amorphous Ga-Zn oxide (Ga:Zn = 5:1), O atom (bonded to 2 Ga and 1 Zn; 3.17 Å from the defect) at interstitial H (charge -1; as a hydroxyl; nearest metals Zn at 2.3 Å, Ga at 2.3 Å, Ga at 2.4 Å, Ga at 2.7 Å and Ga at 3.0 Å)
functional: DFT-r2SCAN
remark: such values missed their lab check; a learned potential made the glass; metals trap two of the electrons; includes a lasting rearrangement of the glass
quadrupole coupling C_Q of ¹⁷O: 2.67 MHz
field-gradient asymmetry η: 0.79

orthorhombic Si2CN4 [Aea2, No. 41], Sb dopant on a C site (Sb_C)
functional: r²SCAN with HSE06 band edges
remark: the carriers may be the host's own; a charge may not be stable; this method missed its lab check
lowest stable charge: -3 e